Computed values

Formula & Space group & Method & Result \\
\hline
Ag2HgBr2I2 & P1 & GGA-PBEsol & hole eff. mass (directional harmonic avg.) 0.469 m_0; arithmetic mean of the Voigt and Reuss shear moduli 5.09 GPa; Young's modulus (Voigt–Reuss–Hill average) 13.62 GPa; Voigt-Reuss-Hill Poisson ratio ν$_{VRH}$ 0.339; longitudinal wave velocity of the polycrystalline aggregate 1.878 km s⁻¹ \\
HfPt$_{2}$S$_{2}$Se$_{4}$ & C2/m, #12 & r2SCAN+SOC & hole eff. mass (directional harmonic avg.) 0.639 m_0 \\